First-principles data

* rhombohedral intermetallic Nb$_{6}$Zn$_{7}$(01-12) surface (R-3m), terminated by NbZn$_{2}$ over Nb: r2SCAN meta-GGA γ$_{surf}$ 2.13 J m-2
* monoclinic O$_{2}$Zr, Au$_\text{Zr}$: HSE06 hybrid DFT charge-state transition level (+/-) referenced to the VBM 1.34 eV, charge-state transition level (+/-) under the CBM 3.92 eV, charge-state transition level (-/2-) referenced to the VBM 3.25 eV, charge-state transition level (-/2-) under the CBM 2.01 eV, charge-state transition level (2-/3-) referenced to the VBM 3.69 eV, charge-state transition level (2-/3-) under the CBM 1.56 eV
* orthorhombic SiSe2 (Ibam), (010) surface, ending in Se over Si: r2SCAN+rVV10 γ$_{surf}$ 0.13 J m-2
* orthorhombic strontium yttrium oxide SrY$_{2}$O$_{4}$ (Cmcm), Y$_\text{Sr}$, in the growth limit that most favours this defect: r2SCAN with HSE06 band edges ΔH$_{f}$ (E$_{F}$ = E$_{VBM}$ + E$_{g}$/2) -1.35 eV
* Ca3Mn2O6 (I4/mmm), (001) surface, ending in O over Ca: r2SCAN+U outward displacement of the outermost O atoms relative to the slab centre 0.01 Å
* Cu2ZnSiS4 (Pc), Si vacancy: HSE06 hybrid DFT (remark: further charges may be stable) charge-state transition level (2-/3-) referenced to the VBM 2.02 eV, charge-state transition level (2-/3-) under the CBM 1.04 eV, charge-state transition level (3-/4-) referenced to the VBM 2.46 eV, charge-state transition level (3-/4-) under the CBM 0.60 eV
* monoclinic intermetallic MoAl$_{4}$(010) surface (Cm), terminated by Al over 2 Al: r2SCAN meta-GGA workfunction 3.95 eV
* cubic intermetallic VOs(100) surface (Pm-3m), terminated by a half-occupied layer of V over Os: r2SCAN meta-GGA site-projected magnetic moment of the outermost V atoms 1.18 Bohr magnetons
* ullmannite-type BiIrSe(110) surface, terminated by a half-occupied layer of Se over Ir, from the bulk band edges: HSE06 hybrid DFT IP 5.17 eV
* monoclinic GeO$_{6}$Ta$_{2}$ (Cc), Ge$_\text{i}$: r2SCAN with HSE06 band edges (remark: further charges may be stable) emission FWHM at 300 K for electron capture in charge state +4 0.54 eV
* monoclinic tin sulfide Sn$_{2}$S$_{3}$(100) surface (P2$_{1}$/m), terminated by S (out of SnS) over Sn, from the bulk band edges: r2SCAN+rVV10 IP 6.02 eV [experiment: Sn2S3 (Pnma): ionisation energy 4.66 eV (single crystal, 300 K, XPS)]
* tetragonal magnesium beryllium tin arsenide MgBeSn$_{2}$As$_{4}$ (I-4), vanadium-on-Sn substitution, 2d site at (0, 0.5, 0.75): r2SCAN+rVV10 with HSE06 band edges charge-state transition level (+/0) referenced to the VBM 0.02 eV, charge-state transition level (+/0) under the CBM 1.25 eV, charge-state transition level (0/-) referenced to the VBM 0.35 eV, charge-state transition level (0/-) under the CBM 0.92 eV